With scalar-relativistic PBE0, we obtain for a pair of neutral O and Xe atoms in vacuum (lowest state found, head-on (180° c.m. scattering), c.m. energies) (remark: not checked against measurements) an internuclear separation at closest approach for E = 1000 eV of 0.4758 Å and an internuclear separation at closest approach for E = 3000 eV of 0.3092 Å.
Calculations on a pair of neutral Ga and Ag atoms in vacuum (lowest state found, head-on (180° c.m. scattering), c.m. energies) with scalar-relativistic MP2 (remark: not checked against measurements) yield an internuclear separation at closest approach for E = 1 eV of 1.839 Å, an internuclear separation at closest approach for E = 3 eV of 1.743 Å, an internuclear separation at closest approach for E = 10 eV of 1.567 Å, an internuclear separation at closest approach for E = 30 eV of 1.356 Å, an internuclear separation at closest approach for E = 100 eV of 1.105 Å and an internuclear separation at closest approach for E = 300 eV of 0.866 Å.